Simulation summary

Crystal; Case; Theory; Remark; Result
pristine (110) surface of rutile TiO2; ordered monolayer of the carboxylic acid C7HF5O2 (R-COOH → RCOO* + H*, R = pentafluorophenyl, H* on a surface anion); r2SCAN+rVV10 on rev-vdW-DF2 geometries; "this kind of calculation missed its lab check; sensitive to the slab's thickness"; grafting density giving the lowest per-molecule energy (of 2.09, 2.61 and 3.49) 2.09 molecules/nm²
Al(111) (clean surface); ordered monolayer of the alkyne C12H5F17 (R-C≡CH → RCC* + ½ H2, R = 1H,1H,2H,2H-perfluorodecyl); r2SCAN+rVV10 on rev-vdW-DF2 geometries; this kind of calculation missed its lab check; grafting density giving the lowest per-molecule energy (of 2.42, 2.9 and 3.63) 2.42 molecules/nm²